We ran r²SCAN on NbLi3S4 in P-43m and found that its lattice constant a is 6.065 Å.
We ran PET-MAD-S 1.6 (machine-learned potential) on the (0 0 1) face of silver(I) selenide (Ag2Se) in P2_12_12_1 (thickness t = 11.5 Å) and found that its surface energy is 0.39 J/m2.